Calculated properties

ωB97X-D3(BJ) predicts that gaseous Ru(CH3)F4 has a dipole moment μ of 2.57 D. ωB97M-V without VV10//ωB97X-D3(BJ) gives gaseous Mn(OH)2 (name: dihydroxomanganese) a μ of 1.53 D. ωB97X-D3(BJ) predicts that gaseous Pt(C2H5)(MeCp)(CH3)2 has a dipole moment μ of 1.54 D. ωB97M-V without VV10//ωB97X-D3(BJ) predicts that gaseous Pd(CO)4 (name: tetracarbonylpalladium) has a μ of 0.00 D. PBE0-D3(BJ) predicts that gaseous GaEt3(NH2Me) has an electric dipole moment of 4.05 D, a HOMO level of -6.19 eV, a calculated HOMO–LUMO gap of 5.63 eV, a ZPVE of 686.1 kJ/mol, a molar entropy under standard conditions of pressure, 298 K of 518 J/(mol K) and a harmonic vibrational frequency of the most intense IR band of 3012 cm⁻¹. PBE0-D3(BJ) predicts that gaseous VO(OEt)3 has an electric dipole moment of 0.71 D, a HOMO level of -7.84 eV, a calculated HOMO–LUMO gap of 6.21 eV, a ZPVE of 565.3 kJ/mol, a molar entropy under standard conditions of pressure, 298 K of 529 J/(mol K) and a harmonic vibrational frequency of the most intense IR band of 1135 cm⁻¹. scalar-relativistic r2SCAN predicts that an isolated pair of neutral S and Te atoms (lowest electronic state found, positive if the Te end is positive) has a dipole moment at a separation of 0.7 Å of -0.10 D, a dipole moment at a separation of 0.8 Å of 0.80 D, a dipole moment at a separation of 0.9 Å of 0.79 D, a dipole moment at a separation of 1 Å of 0.35 D, a dipole moment at a separation of 1.1 Å of -0.13 D and a dipole moment at a separation of 1.2 Å of -0.43 D. scalar-relativistic r2SCAN predicts that an isolated system of one neutral zinc atom and one neutral silver atom (lowest electronic state found, positive when Ag carries the partial positive charge) has a dipole moment at a separation of 1.3 Å of -0.38 D, a dipole moment at a separation of 1.4 Å of -0.37 D, a dipole moment at a separation of 1.5 Å of -0.37 D, a dipole moment at a separation of 1.6 Å of -0.36 D, a dipole moment at a separation of 1.8 Å of -0.33 D and a dipole moment at a separation of 2 Å of -0.33 D. PBE0-D3(BJ) gives gaseous CoCl2(OH2) an electric dipole moment of 4.57 D, a HOMO level of -7.90 eV, a calculated HOMO–LUMO gap of 4.88 eV, a ZPVE of 71.4 kJ/mol, a molar entropy under standard conditions of pressure, 298 K of 368 J/(mol K) and a harmonic vibrational frequency of the most intense IR band of 398 cm⁻¹. ωB97M-V without VV10//ωB97X-D3(BJ) gives gaseous CuCl(SMe2) (name: chloro(dimethyl sulfide)copper) a μ of 8.54 D. ωB97X-D3(BJ) gives gaseous MoH(OSi(NH2)3)(CO)5 a dipole moment μ of 1.88 D. scalar-relativistic r2SCAN predicts that an isolated system of one neutral potassium atom and one neutral silver atom (lowest electronic state found, positive when Ag carries the partial positive charge) has a dipole moment at a separation of 0.6 Å of -3.87 D, a dipole moment at a separation of 0.7 Å of 0.20 D, a dipole moment at a separation of 0.8 Å of 0.09 D, a dipole moment at a separation of 0.9 Å of -1.10 D, a dipole moment at a separation of 1 Å of -2.33 D and a dipole moment at a separation of 1.1 Å of -3.44 D. scalar-relativistic r2SCAN predicts that an isolated system of one neutral argon atom and one neutral vanadium atom (lowest electronic state found, positive when V carries the partial positive charge) has a dipole moment at a separation of 0.2 Å of -3.02 D, a dipole moment at a separation of 0.25 Å of -1.91 D, a dipole moment at a separation of 0.3 Å of -3.14 D, a dipole moment at a separation of 0.35 Å of -2.20 D, a dipole moment at a separation of 0.4 Å of -0.24 D and a dipole moment at a separation of 0.45 Å of 3.02 D. scalar-relativistic r2SCAN gives an isolated system of one neutral fluorine atom and one neutral lead atom (lowest electronic state found, positive when Pb carries the partial positive charge) a dipole moment at a separation of 1.2 Å of -3.33 D, a dipole moment at a separation of 1.3 Å of -2.31 D, a dipole moment at a separation of 1.4 Å of -1.43 D, a dipole moment at a separation of 1.5 Å of -0.62 D, a dipole moment at a separation of 1.6 Å of 0.15 D and a dipole moment at a separation of 1.8 Å of 1.62 D. ωB97M-V without VV10//ωB97X-D3(BJ) gives gaseous Mn(EtCp)2 (name: bis(ethylcyclopentadienyl)manganese) (remark: a ground state's spin is unsure) a μ of 0.79 D. ωB97M-V without VV10//ωB97X-D3(BJ) gives gaseous BCl3(py) (name: trichloro(pyridine)boron) a μ of 8.62 D. scalar-relativistic r2SCAN predicts that an isolated system of one neutral lithium atom and one neutral molybdenum atom (lowest electronic state found, positive when Mo carries the partial positive charge) has a dipole moment at a separation of 1.4 Å of 0.45 D, a dipole moment at a separation of 1.5 Å of -2.21 D, a dipole moment at a separation of 1.6 Å of -1.89 D, a dipole moment at a separation of 1.8 Å of -0.98 D, a dipole moment at a separation of 2 Å of -1.38 D and a dipole moment at a separation of 2.2 Å of -1.59 D. scalar-relativistic r2SCAN predicts that an isolated system of one neutral ruthenium atom and one neutral indium atom (lowest electronic state found, positive when In carries the partial positive charge) has a dipole moment at a separation of 0.8 Å of -1.54 D, a dipole moment at a separation of 0.9 Å of -2.15 D, a dipole moment at a separation of 1 Å of -2.57 D, a dipole moment at a separation of 1.1 Å of -1.86 D, a dipole moment at a separation of 1.2 Å of -1.24 D and a dipole moment at a separation of 1.3 Å of -0.98 D. scalar-relativistic r2SCAN gives an isolated system of one neutral titanium atom and one neutral bismuth atom (lowest electronic state found, positive when Bi carries the partial positive charge) a dipole moment at a separation of 0.3 Å of -2.45 D, a dipole moment at a separation of 0.35 Å of -1.05 D, a dipole moment at a separation of 0.4 Å of 2.38 D, a dipole moment at a separation of 0.45 Å of 0.42 D, a dipole moment at a separation of 0.5 Å of -4.05 D and a dipole moment at a separation of 0.6 Å of -3.91 D. scalar-relativistic r2SCAN predicts that an isolated system of one neutral cobalt atom and one neutral niobium atom (lowest electronic state found, positive when Nb carries the partial positive charge) has a dipole moment at a separation of 0.6 Å of 4.06 D, a dipole moment at a separation of 0.7 Å of 2.20 D, a dipole moment at a separation of 0.8 Å of 2.54 D, a dipole moment at a separation of 0.9 Å of 2.55 D, a dipole moment at a separation of 1 Å of 2.50 D and a dipole moment at a separation of 1.1 Å of 2.17 D. scalar-relativistic r2SCAN predicts that an isolated system of one neutral phosphorus atom and one neutral ruthenium atom (lowest electronic state found, positive when Ru carries the partial positive charge) has a dipole moment at a separation of 0.5 Å of -0.18 D, a dipole moment at a separation of 0.6 Å of 0.35 D, a dipole moment at a separation of 0.7 Å of 0.59 D, a dipole moment at a separation of 0.8 Å of 1.82 D, a dipole moment at a separation of 0.9 Å of 3.22 D and a dipole moment at a separation of 1 Å of 2.55 D. PBE0-D3(BJ) predicts that gaseous SnCl2(OiPr)2 has an electric dipole moment of 0.18 D, a HOMO level of -8.29 eV, a calculated HOMO–LUMO gap of 6.17 eV, a ZPVE of 521.3 kJ/mol, a molar entropy under standard conditions of pressure, 298 K of 536 J/(mol K) and a harmonic vibrational frequency of the most intense IR band of 1140 cm⁻¹. PBE0-D3(BJ) gives gaseous Ta(NtBu)(OMe)3 an electric dipole moment of 1.02 D, a HOMO level of -6.88 eV, a calculated HOMO–LUMO gap of 6.56 eV, a ZPVE of 661.1 kJ/mol, a molar entropy under standard conditions of pressure, 298 K of 572 J/(mol K) and a harmonic vibrational frequency of the most intense IR band of 1168 cm⁻¹. PBE0-D3(BJ) predicts that gaseous RhH(PF3)4 has a dipole moment μ of 0.43 D, a HOMO energy of -7.84 eV, a calculated HOMO-LUMO gap of 6.45 eV, a zero-point vibrational energy of 132.1 kJ/mol and a molar entropy in the standard state at 298 K of 630 J/(mol K). scalar-relativistic r2SCAN predicts that an isolated system of one neutral cobalt atom and one neutral tantalum atom (lowest electronic state found, positive when Ta carries the partial positive charge) has a dipole moment at a separation of 0.3 Å of -0.41 D, a dipole moment at a separation of 0.35 Å of 0.62 D, a dipole moment at a separation of 0.4 Å of -1.05 D, a dipole moment at a separation of 0.45 Å of -0.17 D, a dipole moment at a separation of 0.5 Å of -0.08 D and a dipole moment at a separation of 0.6 Å of 4.42 D. scalar-relativistic r2SCAN predicts that an isolated system of one neutral beryllium atom and one neutral iron atom (lowest electronic state found, positive when Fe carries the partial positive charge) has a dipole moment at a separation of 0.1 Å of 2.25 D, a dipole moment at a separation of 0.125 Å of 2.33 D, a dipole moment at a separation of 0.15 Å of 2.33 D, a dipole moment at a separation of 0.2 Å of 2.27 D, a dipole moment at a separation of 0.25 Å of 2.25 D and a dipole moment at a separation of 0.3 Å of 2.26 D. ωB97M-V without VV10//ωB97X-D3(BJ) predicts that gaseous SbO(OH)2 (name: dihydroxooxoantimony) has a μ of 1.40 D. PBE0-D3(BJ) gives gaseous NbF3 (remark: a ground state's spin is unsure) an electric dipole moment of 1.10 D, a HOMO level of -6.22 eV, a calculated HOMO–LUMO gap of 3.48 eV, a ZPVE of 13.9 kJ/mol, a molar entropy under standard conditions of pressure, 298 K of 325 J/(mol K) and a harmonic vibrational frequency of the most intense IR band of 710 cm⁻¹. PBE0-D3(BJ) predicts that gaseous GaCl2(SH) has an electric dipole moment of 1.45 D, a HOMO level of -8.39 eV, a calculated HOMO–LUMO gap of 6.61 eV, a ZPVE of 32.0 kJ/mol, a molar entropy under standard conditions of pressure, 298 K of 348 J/(mol K) and a harmonic vibrational frequency of the most intense IR band of 453 cm⁻¹. ωB97M-V without VV10//ωB97X-D3(BJ) gives gaseous SiH2Br (name: bromosilyl radical) a μ of 1.11 D. PBE0-D3(BJ) gives gaseous SiF an electric dipole moment of 0.84 D, a HOMO level of -5.03 eV, a calculated HOMO–LUMO gap of 2.22 eV, a ZPVE of 5.0 kJ/mol, a molar entropy under standard conditions of pressure, 298 K of 226 J/(mol K) and a harmonic vibrational frequency of the most intense IR band of 842 cm⁻¹. ωB97M-V without VV10//ωB97X-D3(BJ) gives gaseous BH2(iPr) (name: isopropylborane) a μ of 0.61 D.